crystal	symmetry	system	theory	remark	result
aqueous-phase hydrolysis of the Ga-P linkage by water in the Ga(OH)₂(H₂O)-PH₂ cluster representing GaP	-	pure-water hydrolysis, 2 explicit water molecules added	DLPNO-CCSD(T)/CBS//B3LYP-D4 plus ωB97M-V/SMD solvation	this method missed its lab check; includes the metal's uptake of water; the metal may hold too few waters	Gibbs free energy of the intermediate (bond intact, no new ligand other than water on the metal) relative to the separated reactants at 25 °C 20.8 kJ mol⁻¹
Ag_6/CoSi₂(111) (bare, Si-Co-Si-terminated)	-	not reacted with the substrate	r2SCAN+rVV10	this method missed its lab check	energy change on going from the flat-lying to the heaped or upright form 0.48 eV
tetragonal Pt₂Si	I4/mmm	free-standing (112) slab, 1.22 nm thick,, 6-atomic-layer-thick film	PBEsol on rescaled r2SCAN geometries	-	density of states at the Fermi level 0.285 states/(eV atom)
otherwise H-passivated Si(001)-(2×1) surface	-	band of the symmetric C-H stretch of CH3 bonded to Si (one mode per cell) at the reacting site after the step SiH3CH3(g) → SiH3* + CH3* (at the two atoms of one dimer (bare Si and bare Ge)), cell area 2.4 nm²	rev-vdW-DF2	the product may have lower forms	harmonic frequency 2925 cm-1
Zn substituting for Al at the (112)[1-10] symmetric tilt grain boundary in θ-CuAl2	-	1.21 solute atoms per nm²	RPBE	not checked against measurements; may include another fault beside the boundary; a lower structure may exist	lowest segregation energy relative to the same kind of site in bulk CuAl₂ (negative if bound) -0.27 eV
tetragonal Al₃Hf	I4/mmm	free-standing (101) slab, 1.16 nm thick,, Al3Ti-type (D022), 13 atomic planes, Al termination on both sides, truncated 0.90 Å above the next Al layer, 300 K, transport direction [11̄1̄]	RPBE on rescaled r2SCAN geometries	not checked against measurements; partly reconstructed from the ideal cut	conductance per unit width in the ballistic limit (Fermi energy shifted by -0.2 eV) 6.87 G₀/nm; conductance per unit width in the ballistic limit (Fermi energy shifted by -0.1 eV) 6.24 G₀/nm; conductance per unit width in the ballistic limit (Fermi energy shifted by +0.1 eV) 4.25 G₀/nm; conductance per unit width in the ballistic limit (Fermi energy shifted by +0.2 eV) 3.56 G₀/nm
reaction AlH3(N(CH3)3)* → AlH3* + N(CH3)3* on Al-terminated γ-TiAl(110) precovered with 8.8 Cl per nm²	-	surface cell area 1.37 nm²	RPBE//rev-vdW-DF2	the surface itself rearranges; the layer rearranges into a lower form than its reference; an adsorbed state may be short-lived; it may split as it lands; the layer has a lower arrangement that the search missed; counts from the reactant's rearranged layer; the search may have missed a lower arrangement of the layer; may include a further rebuilding of the surface; the layer is metastable; only an estimate, as no saddle converged	activation barrier relative to the adsorbed reactant 0.98 eV
aqueous cleavage of the Si-N bond of Si(OSi(OH)3)(OH)2-NHSiH3 (a cluster model of nitride with silica on it) by water (helped by NH3)	-	1 M etchant, 3 more waters treated explicitly, associative channel	PBE0-D3(BJ)/SMD//B3LYP-D4	this method missed its lab check; ωB97M-V's Si-N barriers are far below those from measured etch rates	Gibbs free energy barrier at 25 °C (largest rise from the reactants or any preceding minimum) 49.0 kJ mol⁻¹; log10 of the reaction rate per bond in 1/s from the Eyring equation at 25 °C with 1 M etchant 4.2
clean Ta(110)	-	surface Ta atom (bonded to 10 Ta, and to C and O of the adsorbate; 0.1 Å above the adsorbate-free surface's top heavy atom) beside intact adsorbed HCOOH, areal coverage of 0.81 per square nanometer	r2SCAN+rVV10	-	min. Ta-Ta bond distance 2.82 Å; maximum Ta–Ta bond length 3.41 Å; Ta–C(ads) bond length 2.23 Å; Ta–O(ads) bond length 2.41 Å
aqueous oxidation of the Si-H bond of Si-H at a corner of a ten-atom cage cut from silicon and capped with H, as on a (111) face (a cluster model of silicon) by ClO⁻	-	multistep oxidation in 1 M etchant with 3 extra explicit solvent waters	ωB97M-V/SMD//B3LYP-D4	this method missed its lab check; only the oxidant's O transfer was searched, and its Cl transfer may be much faster	in vacuo electronic energy contribution to the free energy of activation at 25 °C -45.9 kJ mol⁻¹; continuum solvation contribution to ΔG‡ at 25 °C 79.3 kJ mol⁻¹; zero-point correction to the Gibbs free energy barrier at 25 °C 2.9 kJ mol⁻¹; ΔH_therm contribution to ΔG‡(25 °C) 1.2 kJ mol⁻¹; −TΔS‡ at 25 °C 56.5 kJ mol⁻¹
V_Si near the SiO₂/4H-SiC(112̄0) interface	-	site coordinated to 4 C in the 4H-SiC layer, at a distance of 3.8 Å from interface 1	HISS	one site in one model; the defect moves or rebonds away from this site; the same calculation in HSE06 missed its lab check	defect effective U parameter centered on charge state +1 1.06 eV; defect effective U parameter centered on charge state 0 -0.19 eV; defect effective U parameter centered on charge state -1 0.70 eV
amorphous In-Zn-O with In:Zn = 1:2	-	O atom (bonded to 3 In and 1 Zn; 3.53 Å from the defect) at interstitial H (charge -1; as H on metal; nearest metals Zn at 1.6 Å, In at 2.2 Å, Zn at 2.4 Å, In at 3.1 Å and Zn at 3.1 Å)	r2SCAN meta-GGA	such values missed their lab check; a learned potential made the glass; usually not the lowest form at this charge	¹⁷O NMR quadrupolar coupling parameter C_Q -1.84 MHz; electric field gradient asymmetry parameter 0.77